Calculations on the reaction HfCp(OMe)3 → Hf(C5H5)(OMe)2* + OMe* (HfCp(OMe)3 = (cyclopentadienyl)trimethoxohafnium) at a full inhibitor layer of acetic acid (bound by AcOH → C2H3O2* + ½ H2; 6.7 per nm²), less one molecule per cell, on clean Cu(111) (lateral cell area 1.48 nm², under 10 Pa of gas) with transition-state theory on r²SCAN+rVV10 (remark: not checked against measurements; the inhibitors move aside, over an unknown barrier; with estimated vibrations) yield an Arrhenius activation energy of the surface reaction starting from the adsorbed state at 250 °C of 0.84 eV, a log10 of the forward prefactor in s⁻¹ at 250 °C, with the adsorbed state as the initial state of 10.5, a log10 of the forward rate constant from the adsorbed state (s⁻¹) at 250 °C of 2.4, a lg(k_rev/s⁻¹), T = 250 °C of 3.1 and a log10(forward TOF / s⁻¹) at 250 °C, without the back reaction of -5.0.